First-principles data

* vanadium monosulfide (VS) (space group Pmmn): r²SCAN formation energy -1.21 eV per atom [measured: VS (B8, P63/mmc): formation enthalpy = -188 kJ/mol (298 K)]
* PaBe₄N₄ (space group I4/m): r²SCAN formation energy -1.26 eV per atom
* NiPdGe (space group P-62m): r²SCAN formation energy -0.40 eV per atom
* Fe₂C₇O₇S₂ (space group Pnma): r2SCAN+rVV10 formation energy -0.66 eV per atom
* Ir₃Al₃Bi₄La₂O₁₈ (space group P3̄): r²SCAN formation energy -2.02 eV per atom
* SnAs3 (space group R-3m): r²SCAN formation energy -0.04 eV per atom
* In₄HgTe₃ (space group P2/c): r2SCAN+rVV10 formation energy -0.29 eV per atom
* MnCoSr₂Si₂O₁₀ (space group P2₁): r²SCAN formation energy -2.53 eV per atom
* Ca6Ga2As2Se5 (space group R3m): r2SCAN+rVV10 formation energy -1.75 eV per atom
* α-vanadyl sulfate (space group P4/n): r2SCAN+rVV10 formation energy -1.96 eV per atom [measured: VO(SO4) (phase not stated): formation enthalpy = -1309 kJ/mol (298 K)]
* Ni₁₅LiSi₆Te₆ (space group P3̄1m): r²SCAN formation energy -0.42 eV per atom
* BaSiP₂ (space group I4̄2d): r²SCAN formation energy -0.84 eV per atom
* Li₃As₄O₁₂ (space group P1̄): r²SCAN formation energy -1.48 eV per atom
* La₃AsS₂ (space group I4/mmm): r²SCAN formation energy -2.24 eV per atom
* YZnPO₈S (space group I4̄m2): r²SCAN formation energy -2.35 eV per atom
* MoNbTaKSi₆N₁₂ (space group P6̄): r²SCAN formation energy -1.19 eV per atom
* Hg2Sc4N3 (space group P-3m1): r²SCAN formation energy -1.56 eV per atom
* Nb₃Mg₂BiPb₄O₂₀ (space group Amm2): r²SCAN formation energy -1.87 eV per atom
* SbP₂N₄ (space group R3m): r2SCAN+rVV10 formation energy -0.31 eV per atom
* potassium dimolybdate (K₂Mo₂O₇) (space group P1̄): r²SCAN formation energy -2.25 eV per atom
* strontium gallium tantalate (Sr₂GaTaO₆) (space group I4/m): r²SCAN formation energy -3.05 eV per atom
* Sb₂P₆TeO₂₃ (space group R3̄): r2SCAN+rVV10 formation energy -1.91 eV per atom
* LiRhTe2 (space group R-3m): r²SCAN formation energy -0.62 eV per atom
* Al₂Te₂Se (space group Cc): r2SCAN+rVV10 formation energy -0.67 eV per atom